Calculated properties

| formula | symmetry | case | method | remark | result |
|---|---|---|---|---|---|
| monoclinic PdPtNi2Te8 (palladium platinum nickel telluride) | No. 12 | - | r²SCAN+D3(BJ) | - | theoretical density 8.462 g/cc; mean nearest-neighbor separation 2.610 angstrom; a-axis lattice constant 10.45 angstrom; unit-cell parameter b 7.889 angstrom; cell length c 6.851 angstrom; ∠(a, c) of the conventional cell 90.22 ° |
| tetragonal Cs2GeCl5I | No. 107 | - | PET-OMAD-S (machine-learned potential) | - | softest optical mode frequency at q = 0 (negative if unstable) 35.98 cm^-1 |
| monoclinic CaMgIn4O8 (calcium magnesium indium oxide) | No. 6 | - | HSE06 | doubtful: it includes the strain energy of another functional's geometry | mixing energy relative to CaIn2O4 and MgIn2O4 in the P21/m structure 47.24 meV/atom |
| tetragonal CoFeSb (cobalt iron antimonide) | No. 129 | - | r2SCAN | doubtful: two programs disagree under PBEsol | average volume per atom 15.8 Å³ per atom |
| tetragonal MnSiAl | No. 131 | - | r2SCAN | doubtful | average volume per atom 14.8 Å³ per atom |
| orthorhombic WPdPt intermetallic | No. 63 | (100)-plane biaxial strain: +3.6%, cell clamped out of plane | revTPSS | - | density of states within about 0.2 eV of the Fermi energy 0.681 states/eV per atom |
| orthorhombic SrCu2O3 (strontium copper oxide) | No. 65 | - | PBEsol | doubtful | shortest Cu–neighbor distance in the first coordination shell 1.885 angstrom |
| Sr2RuHgO6 | C2/m | on the lattice of Sr2RuZnO6 | r2SCAN | - | mean nearest-neighbor separation 1.996 angstrom; average of the 6 shortest interatomic distances from the Hg site 2.180 angstrom |
| cubic Ti2CoGe (titanium cobalt germanide) | No. 216 | - | PBEsol | - | theoretical density 6.908 g/cc; mean nearest-neighbor separation 2.608 angstrom; a-axis lattice constant 6.023 angstrom; average of the 8 shortest interatomic distances from the Ge site 2.608 angstrom |
| tetragonal CaFe2Al3 intermetallic | No. 123 | applied [110]–[001] shear of +2.25% | LDA | - | density of states within about 0.2 eV of the Fermi energy 1.091 states/eV per atom; electron spin polarization in an energy window around EF -37.92 %; highest spin magnetic moment among all atomic sites 1.338 Bohr magnetons |
| rhombohedral Hg2Pb3SSe4 | No. 160 | - | PBEsol | doubtful: the gap is so narrow that the bands may be crossed or inverted | computed smallest direct gap 0.236 eV |
| CsNaMg2P2 | P4mm | - | BEEF-vdW | - | average volume per atom 27.7 Å³ per atom |
| rhombohedral TiNb2TaC3 (titanium niobium tantalum carbide) | No. 160 | - | OFR2 | doubtful: it includes the strain energy of another functional's geometry | E_f -0.72 eV per atom |
| cubic LiTiRhSn intermetallic | No. 216 | - | LDA | - | Hill-averaged Poisson ratio 0.300; polycrystalline longitudinal sound velocity 5.603 km/s; aggregate shear-wave velocity VS 2.994 km/s; Debye characteristic temperature from elastic data 407.1 K |
| Li2SrSiO4 | I-42m | - | r2SCAN | - | average volume per atom 11.1 Å³ per atom |
| cubic In4P3N | No. 215 | - | r2SCAN | - | Tr(κL)/3 at 300 K 34.05 W/(m K); direction-averaged lattice contribution to the thermal conductivity at 300 K with every element isotopically pure 34.20 W/(m K) |
| FrRbAg2Te2 | P-3m1 | +3.38% shear strain between [11-20] and [1-100] | PBEsol | - | softest optical mode frequency at q = 0 (negative if unstable) 33.86 cm^-1 |
| hexagonal ZrTa2AlC2 (zirconium tantalum aluminum carbide) | No. 194 | - | PBEsol | - | E_f -0.72 eV per atom |
| HfTaNiSi3 | Amm2 | - | MACE-MPA-0 (machine-learned potential) | - | average volume per atom 15.1 Å³ per atom |
| rhombohedral Sr2Au3Pb intermetallic | No. 166 | - | PET-OMat-S (machine-learned potential) | - | E_f -0.54 eV per atom |
| CaS2 | Immm | - | N12 | - | aggregate shear-wave velocity VS 2.503 km/s; Debye characteristic temperature from elastic data 296.4 K |
| monoclinic PtHf2Se3Te3 | No. 8 | - | rVV10 | - | softest optical mode frequency at q = 0 (negative if unstable) 39.25 cm^-1 |
| Y3Sc2InN6 | C2/m | - | HSE06 | - | computed band gap Eg 1.67 eV |
| cubic CsKSe (cesium potassium selenide) | No. 216 | - | TASK | - | computed band gap Eg 4.37 eV |